compound	case	functional	remark	indium-115 quadrupolar coupling C_Q [MHz]	η (EFG)
amorphous InGaZnO4	In atom (bonded to 5 O; to 6 O without the defect; 2.34 Å from the defect) at an O vacancy (charge 0; the missing O was bonded to 1 In, 1 Ga and 2 Zn; nearest metals Ga at 1.5 Å, Zn at 1.7 Å, In at 2.3 Å, Zn at 2.6 Å and Zn at 3.3 Å)	r2SCAN	such values missed their lab check, which had only other elements; a learned potential made the glass	190	0.42